Calculated properties

| formula | symmetry | system | method | ¹⁴N Fermi contact hyperfine constant [MHz] | ¹⁴N dipolar HFCC A_dip (A∥ = A_iso + 2A_dip) [MHz] | quadrupolar coupling constant C_Q for nitrogen-14 [MHz] | EFG asymmetry parameter η | Voronoi spin population of the atom [electrons] | s-projected spin magnetization within the atom's PAW sphere [electrons] |
|---|---|---|---|---|---|---|---|---|---|
| wurtzite AlN | P63mc | Ti on Al's site next to Zn on Al's site, charge +1, spin 1/2, about Cs symmetry, nucleus: N with 3 Al at 1.90 to 1.91 Å and 1 Zn at 2.21 Å, with the most spin | HSE06 | 16.9 | 29.1 | 5.44 | 0.01 | 0.610 | 0.014 |